formula; system; theory; remark; segregation energy relative to a substitutional site in bulk Cu (negative = favorable segregation) [eV]
P solute at the fcc Cu Σ5 (001) twist grain boundary; solute on the Cu site 1.1 Å away from the interface plane, boundary area of 0.64 nm² per solute atom; DFT-r2SCAN; this method missed its lab check; -0.50